First-principles data

Crystal  Space group  Functional  K/μ  Longitudinal wave velocity [km s⁻¹]  v_t [km s⁻¹]  Debye velocity [km s⁻¹]  Debye temperature θ_D [K]  Minimum lattice contribution to the thermal conductivity [W/(m K)]
C14H13N5OZn  P-1  r2SCAN+rVV10  2.84  3.54  1.73  1.94  274  0.87